Simulation summary

Q: What does DFT (r2SCAN) give for AgCu2Al (space group Pm)?
A: The theoretical energy band gap is 0.0 eV.

Q: What does GW (G0W0@HSE06) give for LiNCO (space group Pm)?
A: The theoretical energy band gap is 7.4 eV.

Q: What does HISS give for C10H6B2F4N4 (space group C2/m)?
A: The theoretical energy band gap is 5.3 eV.

Q: What does hybrid DFT (HSE06) give for Pb₂Bi₂S₅ (lead bismuth sulfide) (space group P3̄m1)?
A: The theoretical energy band gap is 0.0 eV.

Q: What does DFT (r2SCAN) give for InGa6As7 (space group R3)?
A: The theoretical energy band gap is 0.8 eV.

Task: estimate the BEEF-vdW result for PtNb₂S₆ (platinum niobium sulfide) (space group P1̄) (ordered P1̄ structure).
Answer: theoretical energy band gap 0.0 eV

Task: estimate the RS-DDH result for NbScCaRaO₆ (space group F4̄3m).
Answer: theoretical energy band gap 4.6 eV

Q: What does HISS give for the Y-Lu-Sc-Pd compound YLu₂Sc₃Pd₆ (space group Immm)?
A: The theoretical energy band gap is 0.0 eV.

Task: estimate the DFT (r2SCAN) result for Au₂CdSnS₄ (gold cadmium tin sulfide) (space group I4̄2m).
Answer: theoretical energy band gap 0.0 eV

Task: estimate the hybrid DFT (HSE06) result for NbMo₂O₆ (niobium molybdenum oxide) (space group P4₂/mnm).
Answer: theoretical energy band gap 0.0 eV

Task: estimate the HSEsol result for the Ba-Sn compound Ba₅Sn (space group P4/mmm).
Answer: theoretical energy band gap 0.0 eV

Q: What does PBEsol+DMFT give for Hf3Zr3CoBi2 (space group P-62m) (+0.5% biaxial strain in the (0001) plane)?
A: The theoretical energy band gap is 0.0 eV.